ordered Mg₀.₂₅Zn₀.₇₅O [I4̄2m, no. 121] (+3% biaxial strain parallel to (100), zero out-of-plane strain) was studied in PET-OMat-S+D3(BJ) (machine-learned potential), where its lowest optical phonon at the zone centre (negative if imaginary) equals 136.4 cm⁻¹.
Within r2SCAN meta-GGA, PtCoAl₂ intermetallic [Fm3̄m, no. 225] is found to have a lowest optical phonon at the zone centre (negative if imaginary) of 173.7 cm⁻¹.